DFT results

orthorhombic VFeCs$_{2}$S$_{4}$ (Fddd) by r2SCAN+rVV10 → EFG V$_{zz}$ (Cs) -2.29 ×10²¹ V/m², (V$_{xx}$ − V$_{yy}$)/V$_{zz}$ at the Cs site 0.59, magnitude of C$_{Q}$(Cs) 0.190 MHz, highest zero-field quadrupole resonance frequency of the Cs nuclei 0.039 MHz, EFG V$_{zz}$ (Fe) -4.56 ×10²¹ V/m², (V$_{xx}$ − V$_{yy}$)/V$_{zz}$ at the Fe site 0.16
Y3Rh2PtZn3 (P-62m) by r²SCAN → unscreened Drude plasma energy 3.98 eV, unscreened plasma energy (minimum over polarisation directions) 3.53 eV, lowest volume plasmon energy E$_{p}$ 12.69 eV, −ε′/ε″ (633 nm) 0.14, α$_{s}$ (opaque sample) 38 %, VLT (10 nm film) 25 %
cubic Mn$_{5}$CuTe$_{8}$ (F$\bar{4}$3m) by r2SCAN+rVV10 (remark: metallic, and in good metals electrons carry most of the heat) → K/μ 3.87, longitudinal sound velocity 3.48 km s⁻¹, speed of sound (transverse waves) 1.53 km s⁻¹, Debye sound velocity v$_{D}$ 1.72 km s⁻¹, characteristic Debye temperature Θ 172 K, minimal lattice thermal conductivity (k$_{min}$) 0.41 W/m·K
triclinic C$_{8}$H$_{32}$Mg$_{2}$N$_{2}$O$_{24}$ (P$\bar{1}$) by r2SCAN+rVV10 → energy offset between the first and second valence bands 0.19 eV
chalcopyrite SnCdAs$_{2}$ by r2SCAN+rVV10 → modulus of rigidity (G) 25.3 GPa, tensile modulus 66.3 GPa, Poisson's ratio (μ) 0.31, crystallographic density D$_{x}$ 5.66 g/cm3, incompressibility K 57.7 GPa, universal anisotropic index 0.80 [expt.: Young's modulus = 75 GPa, density = 5.72 g/cm³ (chalcopyrite)]
C12H30O24Sm2 (P-1) by r2SCAN+rVV10 → bulk modulus B 22 GPa
hexagonal VHfB$_{4}$ (P6/mmm) by r²SCAN → maximum ρλ over the transport axes 11.9 ×10⁻¹⁶ Ω m²
hexagonal GaV$_{4}$C$_{3}$ (P6$_{3}$/mmc) by r²SCAN → CIELAB lightness L* 79, CIELAB red-green coordinate a* 3, CIELAB b* 4, CIE 1976 a,b chroma 5
orthorhombic RuCrV$_{4}$ (Cmmm) by r²SCAN → elastic constant C$_{44}$ 93.0 GPa, elastic constant C$_{55}$ 152 GPa, elastic constant C$_{66}$ 94.6 GPa
In7GaBi2 (C2/c) by r2SCAN+rVV10 → NN In–Ga separation 2.83 Å, nearest-neighbour spacing d(In–In) 3.00 Å, NN In–Bi separation 3.18 Å
tetragonal Bi$_{2}$CdMgCs$_{2}$ (P$\bar{4}$m2) by r2SCAN+rVV10 → energy above the ground-state hull 0.0 meV atom⁻¹, energy of cohesion 2.18 eV/atom, crystallographic density D$_{x}$ 6.04 g/cm3, energy of formation including the spin-orbit interaction -0.533 eV/atom
orthorhombic In$_{2}$Ba$_{2}$O$_{5}$ (Ima2) by r²SCAN → modulus of rigidity (G) 42.0 GPa, tensile modulus 111 GPa, Poisson's ratio (μ) 0.32, crystallographic density D$_{x}$ 6.33 g/cm3, incompressibility K 103 GPa, universal anisotropic index 0.17